Computed values

Crystal  Symmetry  Case  Theory  Remark  Defect formation enthalpy ΔH_f [eV]
Ga3Co3Ge  R-3m  neutral cobalt on the gallium site (Co_Ga), 28-atom cell, from the pure elements  HSE06  doubtful: it includes the strain energy of another functional's geometry  -0.09